Calculated properties

| compound | space group | system | functional | remark | magnetic moment per atom [μB/atom] |
|---|---|---|---|---|---|
| Ti2NbMoSe8 | Cm | +1.5% biaxial strain in the (100) plane, other dimensions held | rVV10 | - | 0.08 |
| Ti2Rh2CoCuAl2 | P-4m2 | - | PBEsol+SOC | - | 0.15 |
| MgMn₄S₃Se₂ | R3m | on the lattice of MgCd4S3Se2 | r2SCAN meta-GGA | - | 2.00 |
| Mn₂CuIn₃ | P4/mmm | - | DFT-LDA | - | 1.06 |
| HfCrRuAl | F4̄3m | - | HSE06 hybrid DFT | - | 0.75 |
| ZrTaVMoS₈ | Pmm2 | - | HSE12s | - | 0.10 |
| VSn₄Te₁₀ | P3̄m1 | -2% uniaxial strain along [11-20] | r²SCAN+D3(BJ) | doubtful: it relaxed to a cell whose proportions differ from the given one's by over 8% | 0.10 |
| MgVO3 | R-3 | spins alternating (10-10) planes | r²SCAN-L | - | 0.00 |
| Co₃Pt₄Cu₅ | P3m1 | +0.75% uniaxial strain along [11-20] | HISS | - | 0.43 |
| Cs₃TbF₆ | Fm3̄m | - | LDA (VWN) | - | 0.60 |
| In₂PbFeCl₆ | R3̄ | - | HSE06 hybrid DFT | - | 0.40 |
| ordered MnAl₀.₅In₀.₅ | P4/mmm | - | r2SCAN meta-GGA | - | 1.71 |
| MnFe₃Ni₈ | Fmmm | +1.5% shear strain between [001] and [010] | HSE06 hybrid DFT | - | 1.60 |
| ZnVAlO₄ | Imma | spins alternating (110) planes | r2SCAN meta-GGA | - | 0.00 |
| Cs₂CrOBr₅ | I4mm | - | HSE06 hybrid DFT | - | 0.11 |
| Na₂AuCoO₄ | Pm | -1% biaxial strain in the (100) plane | r2SCAN meta-GGA | - | 0.00 |